Calculations on AgNaSe4Y2 (P2/m, No. 10) with MS2 (remark: doubtful: it includes the strain energy of another functional's geometry) yield a formation energy of -1.5 eV atom⁻¹.
Calculations on CaEu3Sn8 (P-3m1) with r2SCAN yield a formation energy of -0.6 eV atom⁻¹.